Calculated properties

Pt solute at the Σ9(114)[1-10] STGB in bcc Mo, on a Mo site at a distance of 1.3 Å from the grain boundary plane, 1 solute atom per 0.84 nm² of boundary | r²SCAN (remark: this method missed its lab check) | solute segregation energy, referenced to a substitutional site in bulk Mo (negative values favour segregation) -1.03 eV